| Crystal | System | Method | Remark | Result |
|---|---|---|---|---|
| hydroxylated hexagonal La2O3(0001), with 10.0 OH per nm² | C atom (in C12H29N3Ta; bonded to N and 3 C) of the adsorbed product of the step O-H* + Ta(NtBu)(NEt2)3 → O-Ta(NtBu)(NEt2)2* + HNEt2, coverage 0.83 per nm² | r2SCAN ΔSCF on r2SCAN+rVV10 geometries | its lab check passed, but had no case like this; one of several forms of this termination; the surface is metastable, as it has a lower form; the product may have lower forms; a little less sure, as it converged slowly | binding energy Eb of the carbon 1s level with respect to the vacuum level of the surface without adsorbates (calibrated to one measured line) 289.40 eV |
| gaseous SeH(NiPr2) | name: (diisopropylamido)hydridoselenium | ωB97M-V//ωB97X-D3(BJ) | not checked against measurements | vertical IE 8.19 eV; adiabatic electron affinity EA_ad (anion fragments into a weakly bound complex) 0.63 eV; anion vertical detachment energy (anion consists of loosely bound fragments) 2.46 eV |